Computed values

Ir3Co in P-6m2, (11-20) surface, 8.1 Å film / r2SCAN meta-GGA / total magnetic moment per atom: 0.6 μB/atom
NiP2 in Pnnm, Pt substituting for Ni, 1 in 8 / r2SCAN meta-GGA / substitutional energy: -0.7 eV